Simulation summary

Formula; Symmetry; System; Theory; Theoretical band gap [eV]
ZrSnS4; Imma; -; PBE; 0.29
ordered Ba0.5Sr0.5Hf0.5Ti0.5O3; P4/nmm, no. 129; (001) in-plane biaxial strain of -2.25%; r2SCAN; 2.27